With MACE-MPA-0 (machine-learned potential), we obtain for BaLuO6Cl (space group P312) a lowest optical phonon frequency at Γ (imaginary shown as negative) of -532.8 cm-1.